Simulation summary

compound	symmetry	system	theory	formation energy [eV]
Ca4Bi2O	I4/mmm	neutral Ca vacancy (14-fold site), 35-atom cell, from the pure elements	PBEsol	3.2